DFT results

* ZrTaCr4 (F-43m, cubic): r²SCAN average Bader volume of Zr 13.2 Å3, average Bader volume of Ta 16.8 Å3, average Bader volume of Cr 13.9 Å3
* CaY2Pt2 (P4/mbm, tetragonal): r²SCAN intensity reflection coefficient at 450 nm 41 %, intensity reflection coefficient at 550 nm 48 %, intensity reflection coefficient at 633 nm 58 %, intensity reflection coefficient at 650 nm 58 %
* La4RhGa (C2/c, monoclinic): r²SCAN E_f -0.52 eV per atom
* CoBiSb (Pmn21, orthorhombic): r²SCAN number of 5s electrons per antimony atom in filled states 1.7, DOS-weighted average of E − EF over occupied Sb 5s states -9.27 eV, number of 5p electrons per antimony atom in filled states 3.3, DOS-weighted average of E − EF over occupied Sb 5p states -3.09 eV